Calculated properties

Task: estimate the HISS result for O interstitial defect in the vicinity of the monoclinic HfO₂(001)/a-SiO₂ interface (5.4 Å inside a-SiO₂ from interface 2, Si coordination number 2 (q = 0) and 2 (q = -2)) (remark: one site in one model; shallow levels aren't counted; the defect moves or rebonds away from this site).
Answer: stable charge with the Fermi level at the VBM of monoclinic HfO2 0.00 e and stable charge with the Fermi level at the CBM of monoclinic HfO2 -2 e